Simulation summary

## short-circuited SrRuO$_{3}$/BaTiO$_{3}$/SrRuO$_{3}$ (001) capacitor with a tetragonal P4mm film and RuO$_{2}$-terminated electrodes, 17 cation planes thick, ending in BaO, cubic perovskite SrRuO3 strained to fit the film, abrupt single-domain model, with Ca in place of all the outermost cations at its top interface
spin-polarized r²SCAN+rVV10 on geometries relaxed without spin results
remark: not checked against measurements
ΔE (P$_{up}$ state minus P$_{down}$ state): -0.01 J/m^2